First-principles data

crystal; symmetry; system; theory; electron affinity [eV]
3R-WS2; -; 2D slab, layer number N = 1; rev-vdW-DF2; 3.99
indium gallium aluminum arsenide (InGaAlAs3); Imm2; (100) slab, 10.3 Å slab; PBEsol+D3; 4.36